DFT (r2SCAN) predicts that a substitutional Pb impurity at the Ag site (PbAg) in Ag2GeS3 [No. 8] (1 in 12) has an energy of substitution of 0.37 eV. rVV10 predicts that a substitutional Br impurity at the Te site (BrTe) in ISbTe [No. 12] (1 in 12) (remark: doubtful) has an energy of substitution of -0.26 eV. HSE06+D3(BJ) gives a substitutional Zr impurity at the Hf site (ZrHf) (site 2 of 3) in Hf3S4Te2 [No. 156] (1 in 12) an energy of substitution of 0.02 eV. DFT (LDA) predicts that a substitutional Ti impurity at the Zr site (TiZr) (8-fold site) in GeO8Zr3 [No. 121] (1 in 12) (remark: doubtful: it includes the strain energy of another functional's geometry) has an energy of substitution of 2.27 eV.